Simulation summary

orthorhombic Pd2ZrSi2 [Cmc2_1, no. 36], point defect V_Zr^0, 30-atom cell by r2SCAN-L -> mean density of states in a window of roughly ±0.4 eV centred on EF 0.439 states/eV per atom
triclinic ordered SnS1.5Se0.5 [P-1, no. 2], free-standing 2D crystal, 2 layers by HSE06+D3 -> average electron effective mass 0.34 m_e